DFT results

Calculations on Y3In2Al4 (C2/m) with DFT (r2SCAN) yield a reflectance (450 nm) of 56 %, a reflectance (550 nm) of 53 %, a reflectance (633 nm) of 53 % and a reflectance (650 nm) of 54 %.
Calculations on EuCo2Si2 (I4/mmm) with DFT (r2SCAN) yield a reflectance (450 nm) of 41 %, a reflectance (550 nm) of 39 %, a reflectance (633 nm) of 46 % and a reflectance (650 nm) of 46 %.
With DFT (r2SCAN), we obtain for Y6Au2Al (Immm) a reflectance (450 nm) of 49 %, a reflectance (550 nm) of 54 %, a reflectance (633 nm) of 57 % and a reflectance (650 nm) of 58 %.
With r2SCAN+rVV10, we obtain for AgTeSe2 (Pmn21) a reflectance (450 nm) of 29 %, a reflectance (550 nm) of 29 %, a reflectance (633 nm) of 33 % and a reflectance (650 nm) of 34 %.